Compound	Symmetry	Theory	Result
KCuAl2Se4	I-4	PET-MAD-S 1.6+D3(BJ) (machine-learned potential)	stiffness matrix element C11 82.88 GPa; stiffness matrix element C12 45.87 GPa; stiffness matrix element C13 39.74 GPa; stiffness matrix element C33 34.50 GPa; stiffness matrix element C44 15.49 GPa
lithium magnesium hydride Li2MgH4	I4/mmm	r2SCAN+D4	formation enthalpy -0.29 eV/atom